Simulation summary

DFT-PBEsol predicts that Fe₂Co₂NiPt₃ (No. 107) has a net magnetization of 1.29 μB per atom.